formula & symmetry & functional & result \\
\hline
KBe2VF8 & R-3 & r²SCAN+U & V magnetic moment 1.55 μB \\
CrAu14Zn & Amm2 & r2SCAN & Cr spin moment magnitude (with SOC) 3.81 μB; net spin magnetic moment including spin–orbit interaction 4.41 μB per formula unit \\